Calculated properties

Within LAK, PtCo3Ag3Cu [P-4m2] (remark: doubtful: it includes the strain energy of another functional's geometry) is found to have an E_form of 0.4 eV atom⁻¹.